Within SevenNet-0 (machine-learned potential), ordered SrNiSn0.5Si0.75Ge0.75 (Cm, no. 8) is found to have an average volume per atom of 20.7 Å³ per atom.